r²SCAN predicts that intermetallic ScPdGa in Cmcm, orthorhombic has a formation energy of -0.85 eV per atom.